r2SCAN predicts that ScAg5 [P4/mmm, No. 123] has a theoretical density of 8.921 g/cm³, an avg. NN distance rNN of 2.864 Å, a unit cell dimension a of 3.435 Å, a lattice parameter c of 9.216 Å and a ⟨d⟩ from the Sc site to its 12 NNs of 3.033 Å.
r2SCAN predicts that CaCu2GaSi [I4mm, No. 107] has a theoretical density of 5.233 g/cm³, an avg. NN distance rNN of 2.534 Å, a unit cell dimension a of 4.127 Å, a lattice parameter c of 9.875 Å and a ⟨d⟩ from the Cu site to its 4 NNs of 2.404 Å.